DFT results

| compound | space group | case | method | remark | result |
|---|---|---|---|---|---|
| antifluorite Na2Se | - | (110)-oriented surface, film 14.5 angstroms in thickness | HSE06@PBE | - | theoretical smallest direct gap 2.933 eV |
| L10 NiCu | P4/mmm | (110)-oriented surface, film 14.0 angstroms in thickness | GGA-PBEsol | - | surface energy 2.3 J/m2 |
| monoclinic GeSiN2O | P2_1 | (100)-oriented surface, film 9.7 angstroms in thickness | HSE06@PBE | - | theoretical smallest direct gap 4.386 eV |
| rock-salt SnSe | - | (001)-oriented surface, film 8.9 angstroms in thickness | GGA-PBE | doubtful: it includes the strain energy of another functional's geometry | surface energy 0.2 J/m2 |